Simulation summary

## m-hafnium oxide, In_Hf–Sc_Hf complex, charge -1, spin 1/2, about C1 symmetry, nucleus: Sc with 7 O at 2.09 to 2.26 Å, part of the defect, 2.1 Å from the atom with the most spin
r²SCAN on HSE06 geometries results
remark: transition-metal guests' couplings missed their lab check; a lower, rearranged state exists
isotropic ⁴⁵Sc hyperfine coupling a: -17.5 MHz
axial ⁴⁵Sc hyperfine coupling b (A∥ = a + 2b): -0.55 MHz

## baddeleyite (zirconia), Ga_Zr–Sc_Zr complex, charge -1, spin 1/2, about C1 symmetry, nucleus: Sc with 7 O at 2.06 to 2.29 Å, part of the defect, 2.29 Å from the atom with the most spin
HSE06 results
remark: transition-metal guests' couplings missed their lab check; this charge is never the stable one
isotropic ⁴⁵Sc hyperfine coupling a: -10.8 MHz
axial ⁴⁵Sc hyperfine coupling b (A∥ = a + 2b): 0.35 MHz

## hexagonal lanthanum oxide, Sc_La, charge -1, spin 1/2, about Cs symmetry, nucleus: Sc with 4 O at 2.00 to 2.02 Å, part of the defect, 3.52 Å from the atom with the most spin
PBEsol on HSE06 geometries results
remark: transition-metal guests' couplings missed their lab check; the cell is far too small for this state
isotropic ⁴⁵Sc hyperfine coupling a: 9.97 MHz
axial ⁴⁵Sc hyperfine coupling b (A∥ = a + 2b): -0.69 MHz

## 4H-silicon carbide, Sc_Si–Sc_Si complex, 4H polytype, charge -1, spin 1/2, on the quasi-cubic site of Si and the quasi-cubic site of Si, about C1 symmetry, nucleus: Sc with 4 C at 2.09 to 2.13 Å, part of the defect, 2.12 Å from the atom with the most spin
r²SCAN on HSE06 geometries results
remark: transition-metal guests' couplings missed their lab check
isotropic ⁴⁵Sc hyperfine coupling a: 20.2 MHz
axial ⁴⁵Sc hyperfine coupling b (A∥ = a + 2b): 13.8 MHz